formula	symmetry	system	theory	calculated smallest direct gap [eV]
LuRbO₂ (112̄0) surface	#194	film 6.8 angstroms in thickness	BEEF-vdW	1.467